DFT results

Within HSE06 with spin-orbit coupling where it matters, at 300 K, zinc aluminum selenide (space group I-4) is found to have a valence-band DOS effective mass md* from HSE06 of 1.65 mₑ.